First-principles data

Crystal	Space group	Case	Functional	γ_surf [J/m2]
Sb2Te3	Pnma	(101) slab	r²SCAN+rVV10	0.24
Ga2Co5Fe	P4/mmm	(100) slab	r2SCAN	2.12